the Mn-Ni-Cu-Al compound Mn2NiCuAl2 (space group C2/m) was studied in DFT (r2SCAN), where its bulk modulus equals 117 GPa. Na4Ni3AuF12 (space group P21/c) was studied in DFT (r2SCAN), where its bulk modulus equals 73 GPa. NiOsO4 (nickel osmium oxide) (space group I41md) was studied in r2SCAN+U, where its bulk modulus equals 193 GPa. CNF5 (space group P1) was studied in r2SCAN+D4, where its bulk modulus equals 7 GPa. BaBe2P2 (barium beryllium phosphide) (space group I4/mmm) was studied in DFT (r2SCAN), where its bulk modulus equals 71 GPa. Tc4As3 (technetium arsenide) (space group Pnma) was studied in DFT (r2SCAN), where its bulk modulus equals 193 GPa. Within DFT (r2SCAN), V2Mn3Ge (vanadium manganese germanide) (space group Immm) is found to have a bulk modulus of 110 GPa. Within DFT (r2SCAN), (NO2)Zr2(PO4)F6 (space group I41md) is found to have a bulk modulus of 36 GPa.